{"compound": "a-InGaZnO4 model prepared by cooling at 270 K/ps", "system": "O atom (bonded to 1 In and 3 Zn; 3.70 Å from the defect) at an O vacancy holding one H (charge -1; as H on metal; the missing O was bonded to 2 In and 1 Ga; nearest metals Zn at 1.7 Å, In at 2.0 Å, In at 2.5 Å, Zn at 3.0 Å and Ga at 3.5 Å)", "method": "LAK on r2SCAN geometries", "remark": "such values missed their lab check; a learned potential made the glass; it may ionize in a larger cell; metals trap two of the electrons, and in HSE06 such forms are almost never as stable as charge +1", "quadrupole coupling C_Q of ¹⁷O [MHz]": 2.32}